Compound & Symmetry & System & Method & Remark & Result \\
\hline
OH/H-terminated AlN(10-10) (one OH on each surface Al, one H on each surface N) & - & band of the rock of CH3 bonded to Si (mixed with the antisymmetric Si-C stretch of CH3 bonded to Si; the lower in wavenumber of 2 such; 2 modes per cell) at the reacting site after the step O-H* + SiMe3(NMe2) → O-SiMe3* + HNMe2, 0.9 nm² per periodic cell & r2SCAN+rVV10 & the product may have lower forms & share of the named motion in the band 62 % \\
zircon (ZrSiO4) & - & P–La complex (P_Si–La_Zr), charge -2, atom: O with 1 P at 1.57 Å, 1 Zr at 2.25 Å and 1 La at 2.35 Å, 1.5 Å from the defect & HSE06 ΔSCF on r2SCAN geometries & such values missed their lab check & core-level O 1s binding-energy shift (relative to the perfect crystal) -0.49 eV \\
reaction N2H4* → 2 NH2* on Ru(10-15) precovered with 0.6 cymene per nm² & - & 1.69 nm² cell, cymene: p-cymene & r2SCAN+rVV10//rev-vdW-DF2 & the same calculation in rev-vdW-DF2 missed its lab check on clean surfaces' barriers; the search may have missed a lower arrangement of the layer; any barrier to entering the layer is left out & energy of the transition state relative to the gas-phase reactant -1.48 eV \\
Si0.5Ge0.5(100), with OH on each dimer's Si and H on its Ge, on alternate sides of the row & - & band of the bend of GeH bonded to Ge and two Si (2 modes per cell) at the reacting site before the step O-H* + Hf(NMe2)4 → O-Hf(NMe2)3* + HNMe2, 1.2 nm² per periodic cell & DFT-PBEsol & one random arrangement of the alloy & harmonic wavenumber (intensity-weighted mean) 534 cm-1 \\
α-Al2O3 & - & Bi substituting for Al, charge +1, spin 1/2, about C3 symmetry, nucleus: Al with 6 O at 1.84 to 2.01 Å, 2.93 Å from the atom with the most spin & r2SCAN on HSE06 geometries & - & quadrupole coupling eQVzz/h of ²⁷Al 3.79 MHz; net spin on the atom (in its Voronoi cell) -0.001 electrons \\
wet-etch step in which aqueous OH⁻ breaks the Si-O bond of the SiO2 cluster model Si(OSiH3)F2-OSiH3 & - & 4 additional explicit water molecules, 1 M etchant, associative mechanism & LC-ωPBE-D3(BJ)/SMD//B3LYP-D4 & this method missed its lab check & Gibbs energy barrier at 25 °C (largest rise from the reactants or any minimum reached first) 67.2 kJ/mol; log10 of the Eyring rate per bond in s⁻¹ (25 °C, 1 mol/L of etchant) 1.0 \\
4H-SiC (P63mc) with Mg on 2.78% of the C sites (1.3×10²¹ cm⁻³) & - & periodic array of neutral dopants, site beside 4 Si (quasi-cubic), at the undoped r2SCAN lattice, site symmetry 1, no spin-orbit coupling & LAK on r2SCAN geometries & not checked against measurements; another form is close in energy, and other methods may prefer it & shift of the valence band edge on doping (aligned at the host's cores) -0.127 eV; spectral weight kept by the valence band edge 87 %; share of the valence band edge on Mg 0.2 %; shift of the conduction band edge on doping (aligned at the host's cores) 0.110 eV; spectral weight kept by the conduction band edge 75 %; share of the conduction band edge on Mg 1.2 % \\
surface reaction SiH3Cl* → SiH3* + Cl* on silicon-terminated NbSi2(10-12) precovered with 7.8 CH3O/nm² & - & slab cell with a surface area of 1.53 nm² & optB88-vdW//rev-vdW-DF2 & the same calculation in rev-vdW-DF2 missed its lab check on clean surfaces' barriers; the saddle has no imaginary mode on a rigid slab; the surface itself rearranges; the layer rearranges into a higher form than its reference, and a lower one may exist; the barrier may be too low, as DFT didn't follow the whole path; it binds differently on the clean surface & energy of the transition state less that on the clean surface, both relative to the gas 2.24 eV \\
a-InGaZnO4 cooled at a rate of 270 × 10¹² K/s & - & Ga atom (with a share of the trapped electrons; neighbours O at 1.84, 1.93 and 1.98 Å; nearest metal Zn at 2.71 Å; 1.69 Å from the defect) at an O vacancy holding one H (charge -1; as H on metal; the missing O was bonded to 1 In, 1 Ga and 2 Zn; nearest metals Ga at 1.7 Å, Zn at 1.9 Å, In at 2.1 Å, Zn at 2.2 Å and Zn at 3.4 Å) & HSE06 on r2SCAN geometries & such values missed their lab check; a learned potential made the glass; metals trap two of the electrons, and in HSE06 such forms are almost never as stable as charge +1 & quadrupole coupling C_Q of ⁷¹Ga 22.4 MHz; field-gradient asymmetry η 0.27 \\
amorphous HfO2 on amorphous InGaZn4O7 & - & In atom (bonded to 5 O at 2.07 to 2.25 Å; 3.3 Å from the defect's centre; 0.6 Å into the amorphous InGaZn4O7 from the interface) at an O vacancy (charge 0; 2.0 Å into the amorphous InGaZn4O7 from the interface) in a stack & HSE06 ΔSCF & atoms' shifts narrowly missed their lab check; one small model of the interface; includes a wider rearrangement of the stack; atoms move off their sites & core-level In 3d binding-energy shift (relative to the same atom without the defect) 0.35 eV \\
Zr(NEtMe)4 adsorbed on bare rutile TiO2(110) & - & molecular adsorption, coverage 0.65 nm⁻² & rev-vdW-DF2//r2SCAN+rVV10 & not checked against measurements; partly dissociated, with a bond stretched by over 18%; depends on the slab's thickness; at best metastable, as a reacted form is lower in r2SCAN+rVV10; a bond of the surface opens & adsorption energy (negative if bound) -1.43 eV \\
Pt & No. 225 & [010] step on the (100) surface, stepped (401) face without reconstruction, monolayer steps, 7.8 Å terrace width, mean of the 8-coordinate Pt atoms counting bonds up to 3.32 Å & DFT-PBEsol & - & outward displacement from the bulk site (normal to the vicinal surface) -0.10 Å; mean change in its bond lengths from the bulk -1.4 %; centre of its occupied d states (relative to the Fermi level) -2.70 eV \\
a-InGaZnO (In:Ga:Zn = 2:1:2) & - & Ga atom (bonded to 4 O; 3.55 Å from the defect) (the lower in coupling of 2 such) at an O vacancy with one H 2.2 Å away (charge -1; as H on metal; the missing O was bonded to 2 In and 1 Zn; the metals nearest to the vacant site are Zn at 1.7 Å, In at 2.0 Å, In at 2.4 Å, Zn at 2.9 Å and Ga at 3.5 Å) & LAK on r2SCAN geometries & such values missed their lab check; a learned potential made the glass; metals trap two of the electrons, and in HSE06 such forms are almost never as stable as charge +1 & quadrupole coupling C_Q of ⁷¹Ga -19.8 MHz \\
non-crystalline Ga-Zn oxide of metal composition Ga:Zn = 2:1 & - & Ga atom (neighbours O at 1.90, 1.98, 2.00 and 2.04 Å; H at 1.57 Å; nearest metal Ga at 2.89 Å; 1.57 Å from the defect) at interstitial H (charge -1; as H on metal; nearest metals Ga at 1.6 Å, Ga at 2.5 Å, Ga at 2.9 Å, Ga at 3.0 Å and Ga at 3.2 Å) & DFT (r2SCAN) & not checked against measurements; a learned potential made the glass; usually not the lowest form at this charge; without the cell's charged background, about 0.2 eV higher per unit of positive charge; with the core hole its sign may differ & initial-state Ga 1s binding-energy shift (relative to its element's mean in the defect-free film) -0.10 eV; initial-state Ga 1s binding-energy shift (relative to the same atom without the defect) -0.79 eV \\
ZrO2 (polar orthorhombic Pca2₁) doped with In on 6.25% of the cation sublattice and charge-balanced by vacancies on 1.56% of O sites & - & (111) film, εxx = εyy = -2%, single SQS cell (Zr30In2O63), lowest unconstrained switching pathway found, 32 f.u. switched & DFT-PBEsol & not checked against measurements & switching barrier 16.5 meV per formula unit \\
Bi at the coincidence-lattice interface between Cu(111) and Si-terminated 3C-SiC(111) & - & interfacial solute density of one atom per 0.72 nm², 13:9 surface cells in coincidence at 13.9°, SiC side strained by -1.4% and -1.4% & DFT (r2SCAN) & not checked against measurements; an idealized interface, with no sites tried inside the SiC & segregation energy from a substitutional site in bulk Cu (negative if bound) (most stable site) -0.65 eV \\